Computed values

PbTiO2S (P4/mmm)
functional: PET-MAD-S 1.6+D3(BJ) (machine-learned potential)
V/N: 15.1 Å³/atom

AuGaOTe (R3m), under 2 GPa
functional: LDA
V/N: 17.2 Å³/atom

CoNiCuSn (P21/m), uniaxial strain ∥ [001]: -0.75%
functional: MACE-MPA-0 (machine-learned potential)
total energy per atom referenced to zero strain: 0.415 meV/atom
tension-positive uniaxial stress: -1.381 GPa

MgHg2ZnTe4 (Pmm2)
functional: PBEsol
density ρ: 6.378 g/cc
mean distance to the closest neighbouring atom: 2.716 Å
lattice constant a: 4.519 Å
lattice parameter b: 9.082 Å
lattice constant c: 6.352 Å
Mg-site bond length averaged over the 4 nearest neighbours: 2.784 Å

LiInPI (R3m)
functional: PET-OMat-S (machine-learned potential)
E_f: -0.55 eV per atom

ordered GeS0.5Se0.5 (Pmn21)
functional: rev-vdW-DF2
maximum distance from Se to its first-shell neighbors: 2.594 Å

SnTiO2Se (Pmm2), under 20 GPa
functional: PBEsol
maximum distance from Se to its first-shell neighbors: 2.704 Å
ΔV/V: -19.94 %

GaLuO3 (R3)
functional: PET-MAD-S 1.6 (machine-learned potential)
V/N: 11.9 Å³/atom

BaFe2HfO6 (R3), +2% biaxial strain in the (10-10) plane
functional: PBE
remark: doubtful
average electron effective mass: 8.12 mₑ

K4AgAuP2 (C2/m), C2/m-ordered, unlike-pair fraction 33%
functional: PET-MAD-S 1.6 (machine-learned potential)
V/N: 27.9 Å³/atom

TiSiC2 (P3m1)
functional: MACE-MPA-0 (machine-learned potential)
arithmetic mean of the Voigt and Reuss shear moduli: 55.51 GPa
VRH-averaged elastic modulus E: 148.9 GPa
C11: 284.9 GPa
C12: 125.5 GPa
C13: 134.4 GPa
C33: 147.0 GPa

zinc-blende Si0.5Ge0.5
functional: PBE0
computed min. direct gap: 3.268 eV

ordered W0.5Mo0.5O3 (P21), uniaxial strain ∥ [010]: -2.25%
functional: PBEsol
remark: doubtful
hole eff. mass (directional harmonic avg.): 1.654 mₑ

wurtzite AlN (P63mc)
functional: PET-OMat-S (machine-learned potential)
arithmetic mean of the Voigt and Reuss shear moduli: 123.1 GPa
VRH-averaged elastic modulus E: 303.6 GPa
C11: 375.5 GPa
C12: 124.6 GPa
C13: 85.71 GPa
C33: 363.3 GPa
experimental value: shear modulus 131 GPa (ceramic, average over several tests, plate impact tests), Young's modulus 308 GPa (ceramic, 298 K, dense), C11 390 GPa (hexagonal, single crystal, extracted by fitting measured SAW data, surface acoustic wave velocities), C12 149 GPa (wurtzite, 298 K), C13 100 GPa (wurtzite, 300 K), C33 395 GPa (wurtzite)

Ba3Zr3In2C2 (P-4m2)
functional: rev-vdW-DF2
average DOS within approximately ±0.2 eV of the Fermi level: 0.579 states/eV per atom

Cs2Au2Br3Cl3 (Fmm2)
functional: PBE
V/N: 35.1 Å³/atom

ordered PdGe0.5Si0.5 (Pmn21), +1.5% (001) biaxial strain
functional: MACE-MPA-0 (machine-learned potential)
V/N: 15.7 Å³/atom

wurtzite GaSb
functional: PBEsol
bulk elastic modulus: 50 GPa
experimental value: GaSb (4-coordinated, F-43m): bulk modulus 56.1 GPa

ZrGeSi2O8 (P1)
functional: HSE06@PBE
computed energy gap: 6.39 eV

GaTiTaO6 (P42nm), at 7.5 GPa
functional: r2SCAN0
computed min. direct gap: 4.592 eV

CoP (Fm-3m)
functional: PBEsol
E_f: -0.12 eV per atom
experimental value: CoP (Pnma): formation enthalpy -146 kJ/mol (298 K)

Li2Cu2NCl (Immm), +1.5% (010) biaxial strain
functional: PBE0
computed energy gap: 3.42 eV

InAs2AlN4 (P-4m2)
functional: PBE
V/N: 14.0 Å³/atom

Ba3Sn2TiO9 (P4/mmm)
functional: r²SCAN
E_f: -2.81 eV per atom